Calculations on C diffusion along the Σ5 (001) twist grain boundary in fcc Cu with r2SCAN (remark: this method missed its lab check) yield an E$_{segr}$ vs the solute in its ground-state site in bulk Cu (<0 = bound) of -0.87 eV.